According to LDA on r2SCAN+rVV10 geometries, an unsupported 12-cation-layer (001) slab cleaved from ferroelectric o-HfO$_{2}$ (Pca21) (polar axis c, with 1 × (F⁻ added on the positive face and O replaced by F on the negative face) per 26 Å² cell) (remark: not checked against measurements) has a surface energy per unit area (mean of both faces, relative to the crystal and free HF and H2O at 0 K) of 1.3 J/m2, a relative energy ΔE with the bulk m-phase (P21/c) and isolated HF and H$_{2}$O at 0 K as reference states of 219.4 meV per cation, an energy of the uncleaved crystal above the bulk monoclinic phase (space group P21/c) of 48.6 meV per cation and a ΔE$_{vac}$ (P+ surface minus P− surface) of -0.46 eV. According to one-shot HSE06 on r2SCAN+rVV10 orbitals and geometries, an antipolar o-ZrO$_{2}$ (100) film (Pbca, freestanding, 4 cation layers thick) (indexed on a 10.1 × 5.3 × 5.1 Å cell, bare) (remark: not checked against measurements) has a surface energy per unit area (mean of both faces) of 1.7 J/m2, an energy measured from that of the bulk P21/c monoclinic structure of 784.4 meV per cation and an energy of the uncleaved crystal above the bulk monoclinic phase (space group P21/c) of 54.5 meV per cation. At the one-shot HSE06 on r2SCAN+rVV10 orbitals and geometries level, an unsupported 8-cation-layer (011) slab cleaved from ferroelectric o-Hf$_{0.5}$Zr$_{0.5}$O$_{2}$ (Pca21) (polar axis c, Hf and Zr in alternate planes, with 1 × (Cl⁻ added on the positive face and H⁺ added on the negative face) per 37 Å² cell) (remark: not checked against measurements) shows a surface energy per unit area (mean of both faces, relative to the crystal and free HCl at 0 K) of 1.0 J/m2, an E$_{form}$ from bulk monoclinic P21/c and free molecular HCl at 0 K of 356.9 meV per cation and an energy of the uncleaved crystal above the bulk monoclinic phase (space group P21/c) of 66.1 meV per cation.